We ran ωB97M(2)//PBE0-D3(BJ) on the gas-phase reaction Mo(NH2)6 → Mo(NH2)5 + NH2 (remark: not checked against measurements) and found that its bond dissociation enthalpy at 298 K is 169.3 kJ/mol. We ran CCSD(T)//PBE0-D3(BJ) on the gas-phase reaction Ag(NMe2) → Ag + NMe2 (remark: not checked against measurements) and found that its bond dissociation enthalpy at 298 K is 125.2 kJ/mol. When the gas-phase reaction ZrCl2(OiPr)2 → ZrCl(OiPr)2 + Cl is calculated with r2SCAN-D4//PBE0-D3(BJ) (remark: not checked against measurements), the bond dissociation enthalpy at 298 K is 498.2 kJ/mol. When the gas-phase reaction Si(iBu)4 → Si(iBu)3 + iBu is calculated with ωB97M(2)//PBE0-D3(BJ), the bond dissociation enthalpy at 298 K is 374.4 kJ/mol. We ran ωB97M-V//PBE0-D3(BJ) on the gas-phase reaction Cu(OAc) → Cu + OAc (remark: not checked against measurements) and found that its bond dissociation enthalpy at 298 K is 350.7 kJ/mol, its Gibbs energy of reaction at 298 K and 1 bar is 313 kJ/mol, its Gibbs energy of reaction at 500 K and 1 bar is 288 kJ/mol and its Gibbs energy of reaction at 700 K and 1 bar is 262 kJ/mol. We ran ωB97M-V//PBE0-D3(BJ) on the gas-phase reaction W(CO)5(PMe3) → W(CO)5 + PMe3 (remark: this method missed its lab check) and found that its bond dissociation enthalpy at 298 K is 218.8 kJ/mol, its Gibbs energy of reaction at 298 K and 1 bar is 171 kJ/mol, its Gibbs energy of reaction at 500 K and 1 bar is 136 kJ/mol and its Gibbs energy of reaction at 700 K and 1 bar is 102 kJ/mol. We ran PBE0-D3(BJ) on the gas-phase reaction GeCl3(iPr-amd) → GeCl3 + iPr-amd (iPr-amd: N,N'-diisopropylacetamidinato) (remark: not checked against measurements) and found that its bond dissociation enthalpy at 298 K is 310.2 kJ/mol and its reaction entropy at 298 K and 1 bar is 215 J/(mol K). We ran r2SCAN-D4//PBE0-D3(BJ) on the gas-phase reaction WOF4(SMe2) → WOF4 + Me2S (remark: this method missed its lab check) and found that its bond dissociation enthalpy at 298 K is 77.7 kJ/mol. When the gas-phase reaction ZrCl4(NCMe) → ZrCl4 + MeCN (NCMe: acetonitrile) is calculated with CCSD(T)//PBE0-D3(BJ) (remark: not checked against measurements), the bond dissociation enthalpy at 298 K is 66.3 kJ/mol. When the gas-phase reaction WOCl4(OMe2) → WOCl4 + Me2O is calculated with ωB97M-V//PBE0-D3(BJ) (remark: this method missed its lab check), the bond dissociation enthalpy at 298 K is 70.2 kJ/mol, the Gibbs energy of reaction at 298 K and 1 bar is 24 kJ/mol, the Gibbs energy of reaction at 500 K and 1 bar is -9 kJ/mol and the Gibbs energy of reaction at 700 K and 1 bar is -40 kJ/mol. We ran ωB97M-V//PBE0-D3(BJ) on the gas-phase reaction FeCp2 → FeCp + Cp (remark: not checked against measurements; unsure, as CCSD(T) disagrees; a ground state's spin is unsure) and found that its bond dissociation enthalpy at 298 K is 418.6 kJ/mol, its Gibbs energy of reaction at 298 K and 1 bar is 342 kJ/mol, its Gibbs energy of reaction at 500 K and 1 bar is 290 kJ/mol and its Gibbs energy of reaction at 700 K and 1 bar is 240 kJ/mol. We ran ωB97M(2)//PBE0-D3(BJ) on the gas-phase reaction ZrF(NMe2)3 → Zr(NMe2)3 + F (remark: not checked against measurements) and found that its bond dissociation enthalpy at 298 K is 658.5 kJ/mol. When the gas-phase reaction SiCl3(NMe2) → SiCl2(NMe2) + Cl is calculated with CCSD(T)//PBE0-D3(BJ), the bond dissociation enthalpy at 298 K is 458.1 kJ/mol. We ran PBE0-D3(BJ) on the gas-phase reaction SiH2(thf) → SiH2 + THF (thf: tetrahydrofuran) (remark: not checked against measurements) and found that its bond dissociation enthalpy at 298 K is 100.0 kJ/mol and its reaction entropy at 298 K and 1 bar is 147 J/(mol K). When the gas-phase reaction TiH3 → TiH2 + H is calculated with ωB97M(2)//PBE0-D3(BJ) (remark: not checked against measurements), the bond dissociation enthalpy at 298 K is 249.9 kJ/mol. We ran r2SCAN-D4//PBE0-D3(BJ) on the gas-phase reaction AlCpCl2 → AlCpCl + Cl (remark: not checked against measurements) and found that its bond dissociation enthalpy at 298 K is 463.9 kJ/mol.